First-principles data

We ran PBE on B4SbP3 in P-43m and found that its mixing energy relative to BSb and BP in the F-43m structure is 121.6 meV atom⁻¹.
When B2SbP in P-4m2 is calculated with LDA, the mixing energy relative to BSb and BP in the F-43m structure is 130.2 meV atom⁻¹.